Simulation summary

With r2SCAN+rVV10, we obtain for Cr6InTl3Rb2O24 (C2/m, No. 12) a theoretical density of 4.56 g/cm3 and a cohesive energy of 4.57 eV atom⁻¹.

With DFT (r2SCAN), we obtain for NaN3 (I4/mcm, No. 140) a theoretical density of 2.17 g/cm3, an energy relative to the most stable decomposition products of 21 meV atom⁻¹ and a cohesive energy of 3.97 eV atom⁻¹. Measurements on NaN3 (R-3m) find a density of 1.85 g/cm³ (298 K).

Calculations on MgO2 (Pnnm, No. 58) with r2SCAN+rVV10 yield a theoretical density of 3.28 g/cm3, an energy relative to the most stable decomposition products of 138 meV atom⁻¹ and a cohesive energy of 4.41 eV atom⁻¹. Experiment gives MgO2 (Pa-3) a density of 3.3 g/cm³ and a cohesive energy of 303.6 kcal/mol (single crystal, atomization enthalpy at 298.15 K).

With DFT (r2SCAN), we obtain for ScCsS3 (P2_1/c, No. 14) a theoretical density of 2.94 g/cm3, an energy relative to the most stable decomposition products of 74 meV atom⁻¹ and a cohesive energy of 4.27 eV atom⁻¹.

Calculations on Sn2AuNi (P6_3/mmc, No. 194) with DFT (r2SCAN) yield a theoretical density of 10.31 g/cm3, an energy relative to the most stable decomposition products of 26 meV atom⁻¹, a cohesive energy of 3.82 eV atom⁻¹ and a N(EF) of 0.36 per eV per atom.

Calculations on Rh2RbP2 (I4/mmm, No. 139) with DFT (r2SCAN) yield a theoretical density of 5.57 g/cm3, an energy relative to the most stable decomposition products of -107 meV atom⁻¹, a cohesive energy of 4.53 eV atom⁻¹ and a N(EF) of 0.27 per eV per atom.

Calculations on Zn2H4C(CO3)(OH)2 (Cmm2, No. 35) with DFT (r2SCAN) yield a theoretical density of 2.51 g/cm3, an energy relative to the most stable decomposition products of 55 meV atom⁻¹ and a cohesive energy of 4.10 eV atom⁻¹.

Calculations on Sn2PbCl6 (Pnma, No. 62) with r2SCAN+rVV10 yield a theoretical density of 4.68 g/cm3, an energy relative to the most stable decomposition products of 4 meV atom⁻¹ and a cohesive energy of 3.29 eV atom⁻¹.

With DFT (r2SCAN), we obtain for Si2N2Te (Cmc2_1, No. 36) a theoretical density of 4.32 g/cm3 and a cohesive energy of 4.97 eV atom⁻¹.

Calculations on HfW2N (P4/nmm) with DFT (r2SCAN) yield a theoretical density of 16.74 g/cm3, an energy relative to the most stable decomposition products of 70 meV atom⁻¹, a cohesive energy of 7.66 eV atom⁻¹ and a N(EF) of 0.46 per eV per atom.

Calculations on InZrSc2 (P4/mmm, No. 123) with DFT (r2SCAN) yield a theoretical density of 5.34 g/cm3, an energy relative to the most stable decomposition products of 44 meV atom⁻¹, a cohesive energy of 4.35 eV atom⁻¹ and a N(EF) of 0.68 per eV per atom.

With DFT (r2SCAN), we obtain for CsHg(CO3)F (P-6) a theoretical density of 5.69 g/cm3, an energy relative to the most stable decomposition products of -50 meV atom⁻¹ and a cohesive energy of 4.20 eV atom⁻¹.

With DFT (r2SCAN), we obtain for Ti5Sr4P2O9 (P4/mbm, No. 127) (no spin) a theoretical density of 4.82 g/cm3, a cohesive energy of 6.05 eV atom⁻¹ and a N(EF) of 0.316 per eV per atom.

With DFT (r2SCAN), we obtain for BeTiP (P4/nmm, No. 129) a theoretical density of 4.02 g/cm3, an energy relative to the most stable decomposition products of 190 meV atom⁻¹, a cohesive energy of 4.65 eV atom⁻¹ and a N(EF) of 0.53 per eV per atom.

Calculations on LaPt2Sn2 (P4/nmm) with DFT (r2SCAN) yield a theoretical density of 11.19 g/cm3, an energy relative to the most stable decomposition products of 15 meV atom⁻¹, a cohesive energy of 5.34 eV atom⁻¹ and a N(EF) of 0.53 per eV per atom.

With DFT (r2SCAN), we obtain for Mg2BiBr (R-3m) a theoretical density of 4.84 g/cm3, an energy relative to the most stable decomposition products of 124 meV atom⁻¹ and a cohesive energy of 2.48 eV atom⁻¹.

With DFT (r2SCAN), we obtain for PbLaO2Cl (P4/mmm) a theoretical density of 6.43 g/cm3 and a cohesive energy of 5.24 eV atom⁻¹.

Calculations on MgPbSe2 (R-3m, No. 166) with rev-vdW-DF2 yield a theoretical density of 6.48 g/cm3 and an energy relative to the most stable decomposition products of 37 meV atom⁻¹.

With r2SCAN+rVV10, we obtain for AcLa4 (R-3m, No. 166) a theoretical density of 6.92 g/cm3 and a cohesive energy of 4.13 eV atom⁻¹.

Calculations on AlNiLi2 (F-43m, No. 216) with DFT (r2SCAN) yield a theoretical density of 3.25 g/cm3, an energy relative to the most stable decomposition products of 145 meV atom⁻¹, a cohesive energy of 3.04 eV atom⁻¹ and a N(EF) of 0.43 per eV per atom.

Calculations on ordered LiMg0.5Zn0.5Pt2 (I4_1/amd, No. 141) with DFT (r2SCAN) yield a theoretical density of 13.38 g/cm3, an energy relative to the most stable decomposition products of 26 meV atom⁻¹, a cohesive energy of 4.32 eV atom⁻¹ and a N(EF) of 0.27 per eV per atom.

Calculations on Ga2Ir (Cmcm, No. 63) with DFT (r2SCAN) yield a theoretical density of 12.00 g/cm3, an energy relative to the most stable decomposition products of -2 meV atom⁻¹, a cohesive energy of 4.77 eV atom⁻¹ and a N(EF) of 0.17 per eV per atom.

With r2SCAN+rVV10, we obtain for As4O6 (I-43m) a theoretical density of 3.45 g/cm3, an energy relative to the most stable decomposition products of 87 meV atom⁻¹ and a cohesive energy of 4.15 eV atom⁻¹. In the lab, As4O6 (cubic, Fd-3m) shows a density of 3.865 g/cm³. In the lab, As4O6 (arsenolite, Fd-3m) shows a cohesive energy of 4.1007 eV per atom (0 K).

With r2SCAN+rVV10, we obtain for ordered KMg0.5Cd0.5P (Ibam, No. 72) a theoretical density of 3.08 g/cm3 and a cohesive energy of 2.67 eV atom⁻¹.